Calculations on an extra Cs atom in organosilicate glass (SiCOH) with two methyl groups to three Si (charge +1, mean over cells) with r2SCAN (remark: the glass is a bond-switching model) yield a Bader charge on the cesium (Cs) atom at the migration transition state of 0.93 e, a total magnetisation at the diffusion saddle point of 0 μB, a Cs nearest-neighbor distance at the top of the migration barrier of 2.87 Å and a glass strain energy at the top of the migration barrier of 0.68 eV.
Calculations on one cesium atom on free-standing graphene with a double vacancy whose 4 edge atoms are replaced by oxygen (at the relaxed adatom position) with r²SCAN+rVV10 yield a Bader charge on the Cs atom of 0.93 e and a shortest Cs–O distance d$_{min}$ of 2.96 Å.
Calculations on one cesium atom on an unsupported 1T-phase PtSe$_2$ monolayer with one selenium vacancy on the upper side (as adsorbed, incident from above) with r²SCAN+rVV10 yield a Bader charge on the Cs atom of 0.86 e, a Hirshfeld moment on Cs of 0.01 μB, a total magnetization of 1 μB and a shortest Cs–Pt distance d$_{min}$ of 3.73 Å.
Calculations on one Cs atom on a free-standing trigonal-prismatic (1H) MoS$_2$ monolayer with two adjacent S top-bottom pairs missing (at the relaxed adatom position) with r²SCAN+rVV10 yield a Bader charge on the Cs atom of 0.88 e, a Hirshfeld moment on Cs of 0.00 μB, a total magnetization of 1 μB, a shortest Cs–S distance d$_{min}$ of 3.65 Å and a shortest Cs–Mo distance d$_{min}$ of 4.05 Å.
With r2SCAN, we obtain for an extra Cs atom in amorphous fluorosilicate glass (SiOF) with 7% F (charge state +1, averaged over the lowest-energy site in each cell) (remark: the glass is a bond-switching model) a Bader charge on the Cs atom of 0.95 e and a total magnetization of 0 μB.
Calculations on single Cs atom on defective monolayer h-BN (divacancy, free-standing) (at the relaxed adatom position) with r²SCAN+rVV10 yield a Bader charge on the Cs atom of 0.87 e, a Hirshfeld moment on Cs of 0.00 μB, a total magnetization of 1 μB, a shortest Cs–N distance d$_{min}$ of 2.90 Å and a shortest Cs–B distance d$_{min}$ of 3.46 Å.